Calculations on SrTiSn3 (P63/mmc) with SevenNet-l3i5 (machine-learned potential) yield a second-order elastic constant C44 of 13.25 GPa, a ν_VRH of 0.357, a longitudinal acoustic velocity (polycrystalline average) of 3.317 km s⁻¹, a polycrystalline transverse sound velocity of 1.564 km s⁻¹ and a Debye temperature from elastic constants of 175.8 K.
With DFT-PBEsol, we obtain for calcium palladium oxide (CaPdO3) (P6322, No. 182) a second-order elastic constant C44 of 48.91 GPa, a ν_VRH of 0.309, a longitudinal acoustic velocity (polycrystalline average) of 5.880 km s⁻¹, a polycrystalline transverse sound velocity of 3.089 km s⁻¹ and a Debye temperature from elastic constants of 433.6 K.
With DFT-PBEsol, we obtain for BaSiO3 (R-3m) a second-order elastic constant C44 of 73.23 GPa, a ν_VRH of 0.238, a longitudinal acoustic velocity (polycrystalline average) of 6.691 km s⁻¹, a polycrystalline transverse sound velocity of 3.921 km s⁻¹ and a Debye temperature from elastic constants of 570.4 K.
Calculations on HfAuAl (P-62m) with MACE-MPA-0 (machine-learned potential) yield a second-order elastic constant C44 of 71.63 GPa, a ν_VRH of 0.346, a longitudinal acoustic velocity (polycrystalline average) of 4.264 km s⁻¹, a polycrystalline transverse sound velocity of 2.067 km s⁻¹ and a Debye temperature from elastic constants of 262.6 K.